Calculated properties

## fluorinated anatase TiO2(001), with 4.7 terminal F per nm², recoil ejection of O from the surface, 13.44 eV O recoil perpendicular to and away from the surface, site 1.90 Å below the outermost atom, 3 O–Ti surface bonds, cell area 1.28 nm², 0 K, one run
r2SCAN molecular dynamics results
height of the O atom above its initial position at 4.3 fs: 0.54 Å
height of the O atom above its initial position at 8.93 fs: 1.07 Å
height of the O atom above its initial position at 13.35 fs: 1.52 Å
height of the O atom above its initial position at 19.82 fs: 2.04 Å
height of the O atom above its initial position at 27.53 fs: 2.56 Å
height of the O atom above its initial position at 36.82 fs: 3.05 Å